DFT results

* GeBi$_3$SbTe$_7$ in P3m1: rev-vdW-DF2 electron band mass 0.11 mₑ
* Ta$_2$NbW$_2$C$_5$ in R-3m, (0001)-plane biaxial strain: +3%, cell clamped out of plane: DFT (PBEsol) average nearest-neighbour interatomic distance 2.232 angstrom, shortest bond length from C to its first coordination sphere 2.199 angstrom, largest C–ligand distance in the first coordination shell 2.276 angstrom
* rocksalt lanthanum monosulfide: DFT (PBEsol) N(E) within ~0.4 eV of E$_F$ 0.520 states/eV per atom
* H6 Na2 O10 S1 Se1 in P1, No. 1: r2SCAN meta-GGA lowest Γ-point phonon frequency excluding acoustic modes (imaginary reported as negative) 53.69 cm^-1, one-third of the trace of the high-frequency dielectric tensor 2.228, long-wavelength refractive index n$_∞$ averaged over polarisation directions 1.493
* In3TeSeS in Cm: SevenNet-0+D3(BJ) (machine-learned potential) heat of formation -0.4 eV/atom
* KLaAl$_2$Ge$_2$ in Pmm2: DFT-LDA (remark: doubtful: it includes the strain energy of another functional's geometry) heat of formation -0.3 eV/atom
* InScSTe$_2$, 2D sheet, +2% in-plane biaxial strain: HSE06 hybrid DFT calculated direct gap E$_g$,dir 1.860 eV
* TaNbW$_2$ in P2/m, -1.5% uniaxial deformation along [010]: DFT (PBE) N(E) within ~0.2 eV of E$_F$ 0.710 states/eV per atom, E$_{strained}$ − E$_{unstrained}$ 2.536 meV/atom, uniaxial stress (tension positive) -3.280 GPa
* GeSiO$_4$ in Cmmm: PW91 calculated direct gap E$_g$,dir 2.632 eV
* Cu2ZnSnS4 in I-4, +1.6% biaxial strain in the (001) plane, other dimensions held: DFT (PBEsol) E$_{strained}$ − E$_{unstrained}$ 4.716 meV/atom, direction-averaged in-plane stress σ$_{ip}$ (positive for tension) 2.542 GPa
* Y$_4$BiAsO$_4$ in C2/m: MACE-MPA-0 (machine-learned potential) lowest Γ-point phonon frequency excluding acoustic modes (imaginary reported as negative) 25.31 cm^-1
* K2NiF4-type dicalcium silicate, (110)-plane biaxial strain: +2%, cell clamped out of plane: vdW-DF-cx E$_{strained}$ − E$_{unstrained}$ 10.73 meV/atom, direction-averaged in-plane stress σ$_{ip}$ (positive for tension) 7.557 GPa